Computed values

| Formula | Symmetry | Case | Method | Remark | Result |
|---|---|---|---|---|---|
| Ge6SSeTe4 | P3m1 | -3% biaxial strain in (0001), no Poisson relaxation | LC-ωPBE | doubtful: the k-points may have missed a band edge, or a crossing of bands | calculated band gap 3.20 eV |
| AlGa2P3 | P3m1 | +2% biaxial strain in (0001), no Poisson relaxation | CHGNet 0.3.0 (machine-learned potential) | - | E_strain 8.609 meV/atom; mean in-plane stress (negative in compression) 3.127 GPa |